First-principles data

Cl8S (Cm)
functional: rev-vdW-DF2
magnetic moment per atom: 0.00 μB/atom